r²SCAN+rVV10 run on amorphous organosilicate dielectric (SiCOH) averaging 0.33 methyl groups per silicon atom (simulated as Si30C10O55H30), one HCl molecule, energetically preferred site in one glass model, centered 2.72 Å from the nearest atom of the unperturbed network, closest approach H–O at 1.79 Å, guest at rest (remark: the glass is a bond-switching model) finished: largest harmonic wavenumber of the guest species with the host immobilized = 2570 cm^-1, 2nd highest harmonic normal-mode frequency of the gas species with the glass network fixed = 540 cm^-1, 3rd highest guest harmonic frequency in the frozen-host approximation = 460 cm^-1, harmonic vibrational frequency of the guest's 4th highest mode with the glass atoms frozen = 110 cm^-1, harmonic vibrational frequency of the guest's 5th highest mode with the glass atoms frozen = 70 cm^-1, harmonic vibrational frequency of the guest's 6th highest mode with the glass atoms frozen = 20 cm^-1